Computed values

crystal & symmetry & theory & d$_{NN}$(Au–Zn) [Å] & d$_{NN}$(Pd–Zn) [Å] & d$_{NN}$(Ba–Pd) [Å] \\
\hline
Ba-Pd-Au-Zn compound Ba$_{2}$PdAu$_{3}$Zn$_{4}$ & #115 & r2SCAN & 2.61 & 2.61 & 3.41 \\